Simulation summary

Crystal  Space group  Case  Method  Remark  Result
Ge(100)-(2×1), with one H on each dimer atom  -  band of the rock of CH3 bonded to N (the 2nd highest in wavenumber of 3 such; one mode per cell) at the reacting site after the step Ge-H* + SiMe3(NMe2) → Ge-NMe2* + SiHMe3, 1.3 nm² cell  DFT-PBEsol  not checked against measurements; the product may have lower forms  integrated IR absorption intensity per cell, polarised along the surface normal 1.7 km/mol
bare (0001)-oriented ruthenium surface  -  C atom (in CH3; bonded to 3 H, and to 3 Ru of the surface) of reacted AlHMe2 (split into CH4Al (on Ru) and CH3 (on Ru)), areal coverage of 0.99 per square nanometer  r2SCAN+rVV10  other products may be lower  min. C-H bond distance 1.11 Å; longest C–H bond length 1.12 Å; d_min(C_ads–Ru_surf) 2.26 Å; C-Ru bond length to surface (max) 2.31 Å; vertical position with respect to the top non-H surface atom prior to adsorption 1.7 Å
substitutional F at the O site in a-InGaZnO with In:Ga:Zn = 5:1:6  -  4-fold O site, pre-defect Zn–O distances 1.91/1.93/1.94/1.98 Å  DFT-r2SCAN  a learned potential made the glass; not checked against measurements; one site in one model; in a larger cell the conduction band may take its electrons  (-1/+1) defect level below the bottom of the conduction band -0.74 eV
LaTe3  Cmcm  r2SCAN-relaxed structure, a < c < b  DFT-PBEsol  without dispersion, so weakly bound layers or chains may lie too far apart  ballistic conductance per unit area across the (001) plane 0.472 ×10¹⁵ S/m²; ballistic conductance per unit area across the (100) plane 0.471 ×10¹⁵ S/m²; ballistic conductance per unit area across the (010) plane 0.0228 ×10¹⁵ S/m²; ballistic conductance per unit area across the (110) plane 0.465 ×10¹⁵ S/m²; ballistic conductance per unit area across the (101) plane 0.393 ×10¹⁵ S/m²; ballistic conductance per unit area across the (011) plane 0.465 ×10¹⁵ S/m²
gaseous PtOBr⁻  -  triplet, anion of: bromooxoplatinum  ωB97M-V//ωB97X-D3(BJ)  the singlet is spin-contaminated, so the true gap is probably about twice this  singlet–triplet electronic energy gap (ES − ET) 0.35 eV
tin incorporated at one Al lattice site 5.8 Å beneath the RuAl(100) surface (Al-terminated)  -  -  rev-vdW-DF2  -  vertical position of Sn above the clean surface's outermost atoms -5.76 Å; off-site relaxation distance of tin 0.04 Å; nearest-neighbor Sn–Ru distance 2.64 Å; nearest-neighbor Sn–Al distance 3.02 Å; partial charge on Sn from Bader analysis 0.56 e; greatest distance moved by a host atom 0.08 Å
ZrO2 in space group Pca2₁ (No. 29)  -  (001)-oriented film, ε = -3% (biaxial), monodomain, x1 along the long cell axis, x3 along P referenced to fluorite  DFT-r2SCAN  not checked against measurements; functionals disagree widely  piezoelectric stress constant e33 -0.35 C m⁻²
diffusion of the B interstitial or interstitialcy along the Σ19 (331)[1-10] symmetric tilt grain boundary in diamond-cubic Si  -  charge 0  DD-PBE0  not checked against measurements; its electronic state is unsure  migration energy barrier in the [1-10] direction 1.08 eV; lowest-direction migration energy relative to bulk 0.69 eV; migration barrier in the easiest direction minus the bulk's, plus the segregation energy -0.24 eV
alpha-Al2O3  R-3c  interstitial Al, charge 0, spin 1/2, about C3 symmetry, nucleus: O with 4 Al at 1.81 to 2.02 Å, 1.81 Å from the atom with the most spin, mean of 3 alike  PBEsol on HSE06 geometries  the state is in doubt  ¹⁷O isotropic hyperfine coupling constant -81.0 MHz; b(¹⁷O) in A∥ = a + 2b -7.61 MHz; spin density integrated over the atom's Voronoi cell 0.060 electrons
the reaction cyclo[C(CH)CHCHCHCH]* + O* → cyclo[C(C)CHCHCHCH]* + OH* on Ir(111)  -  -  r2SCAN+rVV10//rev-vdW-DF2  the same calculation in rev-vdW-DF2 missed its lab check  activation energy relative to the separately adsorbed reactants 1.44 eV
Sc/F co-doped SrTiO3 perovskite (1 Sc replacing Ti and 1 F replacing O per 4 f.u.)  -  stress-free P1 cell, most stable ordering found, pseudocubic frame with a ≤ b ≤ c  DFT-PBEsol  the same calculation in r2SCAN+rVV10 missed its lab check; functionals disagree on how polar it is; the cell is polar, so this may be a frozen ferroelectric's response; omits the quantum motion that keeps real SrTiO3 non-polar  soft phonon frequency for polarization along a 95 cm^-1; b-axis soft-mode frequency 103 cm^-1; wavenumber of the soft transverse optical phonon polarised along c 136 cm^-1; soft-mode dielectric strength normalised to the sum over all polar phonons (E ∥ a) 0.46; soft-mode fraction of the ionic dielectric tensor component ε_ion,bb 0.23; relative contribution of the soft mode to the lattice dielectric constant along c 0.48
the gas-phase reaction Sn(SiCl3)Cl3 → SnCl3 + SiCl3  -  -  PBE0-D3(BJ)  -  bond-breaking enthalpy at 298 K 242.2 kJ/mol; reaction entropy at a temperature of 298 K and a pressure of 1 bar 183 J/(mol K)
monolayer WS2  -  etch step ClF3(g) → ClF2 (near the surface, with no covalent bond to it) + F (on 1 S), where the ClF2 is held as an anion (ClF3 breaking its Cl-F bond), supercell cross-section 1.39 nm²  rev-vdW-DF2//r2SCAN+rVV10  not checked against measurements  E(TS) − E(adsorbed reactants) 0.18 eV; ETS (relative to separated reactants) -0.21 eV; reverse barrier 0.12 eV; largest energy rise from any state to a later one on the reaction profile (overall barrier) 0.18 eV
antiparallel bilayer of Bi2Se3 on InSe in AbbA BaCbA stacking  -  atomic planes listed from the bottom, A/B/C for anions, layers strained to share one in-plane unit cell  r2SCAN+rVV10  not checked against measurements  interlayer gap Δz between the interfacial atomic planes 3.077 Å; out-of-plane potential difference (top minus bottom, in vacuum) 17.4 mV; ω_shear (rigid layers) 10.7 cm^-1; layer-breathing phonon frequency with the layers treated as rigid 21.8 cm^-1; electron transfer between the layers (positive when the upper layer gains electrons) 0.43 ×10¹² cm⁻²
2H-AlN  -  (C_{N}–Si_{Al}) defect complex, ground-state configuration in each charge state  DFT-r2SCAN  the pair may not be bound; not checked against measurements  relaxation volume ΔV_rel of the +2 charge state, Fermi energy at the valence band edge 2.1 Å^3; trace of the relaxation volume tensor for q = +2, EF at the CBM 15.6 Å^3; strain derivative of the defect formation energy, dE_f/dε, for biaxial tension in the (001) plane, q = +2, EF at the VBM 123 meV/%; lowest slope of formation energy vs. tensile strain among defect orientations, uniaxial stress along [100], charge +2, Fermi level at the valence band maximum 22 meV/%; strain coefficient of the formation energy (tension positive) for uniaxial loading along [100] with free lateral relaxation, most positive over orientations, charge +2, Fermi level at EV 89 meV/%
dissociative (e,2e) ionization of gas-phase B(CF3)Cl2 to CF3⁺ and neutral BCl2  -  -  r2SCAN-D4//ωB97X-D3(BJ)  not checked against measurements  reaction threshold energy from thermochemistry at 0 K 13.05 eV